Simulation summary

According to HSE06 on r2SCAN geometries, a Ga atom (bonded to 4 O; 3.43 Å from the defect) (the lower in coupling of 2 such) at an O vacancy holding one H (charge -1; as H on metal; the missing O was bonded to 4 Ga; nearest metals Ga at 1.2 Å, Ga at 1.5 Å, Ga at 3.2 Å, Ga at 3.4 Å and Ga at 3.4 Å) in amorphous Ga2O3 (a-Ga2O3) (remark: such values missed their lab check; a learned potential made the glass; metals trap two of the electrons, and in HSE06 such forms are almost never as stable as charge +1) has a nuclear quadrupole coupling constant C_Q of ⁷¹Ga of -26.7 MHz.

According to LAK on r2SCAN geometries, a Ga atom (bonded to 4 O; 3.56 Å from the defect) at an O vacancy holding one H (charge -1; as H on metal; the missing O was bonded to 3 Ga; nearest metals Ga at 1.4 Å, Ga at 1.6 Å, Ga at 2.2 Å, Ga at 3.4 Å and Zn at 3.4 Å) in amorphous Ga-Zn oxide (Ga:Zn = 2:1) (remark: such values missed their lab check; a learned potential made the glass; metals trap two of the electrons, and in HSE06 such forms are almost never as stable as charge +1) has a nuclear quadrupole coupling constant C_Q of ⁷¹Ga of -9.1 MHz.

According to LAK on r2SCAN geometries, a Ga atom (bonded to 4 O at 1.81 to 1.94 Å) in amorphous In-Ga-Zn oxide (In:Ga:Zn = 1:4:1) (defect-free, quenched sample 2) (remark: such values missed their lab check; a learned potential made the glass) has a nuclear quadrupole coupling constant C_Q of ⁷¹Ga of -27.7 MHz.

According to LAK on r2SCAN geometries, a Ga atom (bonded to 4 O; 3.61 Å from the defect) at an O vacancy (charge 0; the missing O was bonded to 3 In; nearest metals In at 1.7 Å, In at 2.1 Å, In at 2.4 Å, Ga at 2.9 Å and Ga at 3.5 Å) in amorphous InGaZnO4 (cooled at 3 K/ps) (remark: such values missed their lab check; a learned potential made the glass) has a nuclear quadrupole coupling constant C_Q of ⁷¹Ga of 12.1 MHz.

At the HSE06 on r2SCAN geometries level, a Ga atom (bonded to 4 O at 1.83 to 1.88 Å) in amorphous In-Ga-Zn oxide (In:Ga:Zn = 3:1:1) (defect-free, quenched sample 2) (remark: such values missed their lab check; a learned potential made the glass) shows a nuclear quadrupole coupling constant C_Q of ⁷¹Ga of 21.1 MHz.

At the HSE06 on r2SCAN geometries level, a Ga atom (bonded to 4 O; 3.23 Å from the defect) at interstitial H (charge +1; as a hydroxyl; nearest metals Zn at 2.5 Å, Zn at 2.5 Å, Zn at 2.6 Å, Zn at 2.7 Å and Ga at 3.2 Å) in amorphous mixed oxide of indium, gallium and zinc in the atomic proportions 1:1:4 (remark: such values missed their lab check; a learned potential made the glass) shows a nuclear quadrupole coupling constant C_Q of ⁷¹Ga of 5.9 MHz.

According to r2SCAN meta-GGA, a Ga atom (with a share of the trapped electrons; neighbours O at 1.80, 1.81 and 1.83 Å; nearest metal Zn at 3.08 Å; 2.48 Å from the defect) at an O vacancy (charge 0; the missing O was bonded to 1 Ga and 3 Zn; nearest metals Zn at 1.4 Å, Zn at 1.6 Å, Zn at 2.0 Å, Ga at 2.5 Å and Zn at 2.9 Å) in amorphous mixed oxide of indium, gallium and zinc in the atomic proportions 1:3:6 (remark: such values missed their lab check; a learned potential made the glass) has a nuclear quadrupole coupling constant C_Q of ⁷¹Ga of 55.9 MHz and a quadrupole asymmetry parameter η of 0.26.

According to HSE06 on r2SCAN geometries, a Ga atom (bonded to 4 O; 3.71 Å from the defect) at an O vacancy holding one H (charge -1; as H on metal; the missing O was bonded to 3 Ga; nearest metals Ga at 1.3 Å, Ga at 2.0 Å, Ga at 2.4 Å, Ga at 3.0 Å and Ga at 3.5 Å) in amorphous Ga-Zn mixed oxide with a molar Ga-to-Zn ratio of 5:1 (remark: such values missed their lab check; a learned potential made the glass; metals trap two of the electrons, and in HSE06 such forms are almost never as stable as charge +1) has a nuclear quadrupole coupling constant C_Q of ⁷¹Ga of 27.4 MHz.

According to r2SCAN with semicore states, a Ga atom (bonded to 4 O at 1.85 to 1.87 Å) in amorphous mixed oxide of indium, gallium and zinc in the atomic proportions 4:2:3 (defect-free, quenched sample 4) (remark: such values missed their lab check; a learned potential made the glass) has a nuclear quadrupole coupling constant C_Q of ⁷¹Ga of 43.7 MHz.

According to HSE06 on r2SCAN geometries, a Ga atom (bonded to 4 O; 3.48 Å from the defect) at interstitial H (charge -1; as H on metal; nearest metals Zn at 1.5 Å, Ga at 2.1 Å, In at 3.3 Å, Zn at 3.4 Å and Ga at 3.5 Å) in amorphous In-Ga-Zn oxide (In:Ga:Zn = 1:2:1) (remark: such values missed their lab check; a learned potential made the glass; usually not the lowest form at this charge; includes a lasting rearrangement of the glass) has a nuclear quadrupole coupling constant C_Q of ⁷¹Ga of 27.4 MHz.

According to LAK on r2SCAN geometries, a Ga atom (bonded to 5 O; 2.41 Å from the defect) at interstitial H (charge -1; as a hydroxyl; nearest metals Ga at 2.4 Å, In at 2.5 Å, Ga at 2.6 Å, In at 2.6 Å and In at 2.7 Å) in amorphous In-Ga mixed oxide with a molar In-to-Ga ratio of 2:1 (remark: such values missed their lab check; a learned potential made the glass; metals trap two of the electrons, and in HSE06 such forms are almost never as stable as charge +1) has a nuclear quadrupole coupling constant C_Q of ⁷¹Ga of 28.2 MHz.

According to LAK on r2SCAN geometries, a Ga atom (bonded to 6 O at 1.86 to 2.15 Å) in amorphous In-Ga mixed oxide with a molar In-to-Ga ratio of 1:1 (defect-free, quenched sample 3) (remark: such values missed their lab check; a learned potential made the glass) has a nuclear quadrupole coupling constant C_Q of ⁷¹Ga of -24.0 MHz.

At the LAK on r2SCAN geometries level, a Ga atom (bonded to 4 O; 2.93 Å from the defect) at interstitial H (charge +1; as a hydroxyl; nearest metals Zn at 2.5 Å, Zn at 2.5 Å, Zn at 2.5 Å, Zn at 2.9 Å and Ga at 2.9 Å) in amorphous Ga-Zn oxide (Ga:Zn = 1:2) (remark: such values missed their lab check; a learned potential made the glass) shows a nuclear quadrupole coupling constant C_Q of ⁷¹Ga of 10.9 MHz.

At the HSE06 on r2SCAN geometries level, a Ga atom (bonded to 4 O; 3.83 Å from the defect) at an O vacancy holding one H (charge -1; as H on metal; the missing O was bonded to 4 In; nearest metals In at 1.9 Å, In at 2.4 Å, In at 2.7 Å, In at 2.9 Å and In at 3.5 Å) in amorphous mixed oxide of indium, gallium and zinc in the atomic proportions 2:1:1 (remark: such values missed their lab check; a learned potential made the glass; it may ionize in a larger cell; metals trap two of the electrons, and in HSE06 such forms are almost never as stable as charge +1) shows a nuclear quadrupole coupling constant C_Q of ⁷¹Ga of 20.8 MHz.

According to r2SCAN with semicore states, a Ga atom (bonded to 5 O at 1.83 to 2.21 Å) in amorphous In-Ga mixed oxide with a molar In-to-Ga ratio of 3:1 (defect-free, quenched sample 4) (remark: such values missed their lab check; a learned potential made the glass) has a nuclear quadrupole coupling constant C_Q of ⁷¹Ga of -20.8 MHz.

According to r2SCAN meta-GGA, a Ga atom (bonded to 4 O; 3.99 Å from the defect) at interstitial H (charge -1; as a hydroxyl; nearest metals Zn at 2.4 Å, Zn at 2.5 Å, In at 2.6 Å, In at 2.6 Å and In at 2.7 Å) in amorphous mixed oxide of indium, gallium and zinc in the atomic proportions 2:1:3 (remark: such values missed their lab check; a learned potential made the glass; metals trap two of the electrons, and in HSE06 such forms are almost never as stable as charge +1; includes a lasting rearrangement of the glass) has a nuclear quadrupole coupling constant C_Q of ⁷¹Ga of -13.9 MHz and a quadrupole asymmetry parameter η of 0.56.